At the harmonic transition-state theory on rev-vdW-DF2 level, the reaction CHCHCCHCH* → CHCHC* + C2H2* on Si-terminated PtSi(011) (axes b < a < c) (remark: this method missed its lab check on barriers; a lower minimum than the products' lies just after the saddle) shows a log10 of the site-normalized backward rate constant in s⁻¹ at unit coverages, 300 °C of 1.2.
According to harmonic transition-state theory on rev-vdW-DF2, the dissociation of SiClN(C(CH3)(NCH(CH3)2))(CH(CH3)2)* into SiN(C(CH3)(NCH(CH3)2))(CH(CH3)2)* and Cl* on Ni-terminated δ-Ni2Si(100) (b < a < c setting) (remark: this method missed its lab check on barriers; the surface itself rearranges) has a log10 of the site-normalized backward rate constant in s⁻¹ at unit coverages, 300 °C of 7.9.
At the harmonic transition-state theory on RPBE//rev-vdW-DF2 level, the reaction TiCpCl2* + AlH(CH3)2Cl* → TiHCpCl2* + Al(CH3)2Cl* on Al-terminated Al3Ti(110) (remark: an adsorbate has partly split; a much lower path may exist) shows a log10 of the site-normalized backward rate constant in s⁻¹ at unit coverages, 300 °C of 2.2.
At the harmonic transition-state theory on rev-vdW-DF2 level, the reaction cyclo[CH2CH2CH2CH2CHCH]* → cyclo[CH2CH2CH2CHCHCH]* + H* on Si-terminated C49-TiSi2(021) (axes a < c < b) (remark: this method missed its lab check on barriers; the surface itself rearranges) shows a log10 of the site-normalized backward rate constant in s⁻¹ at unit coverages, 300 °C of 5.9.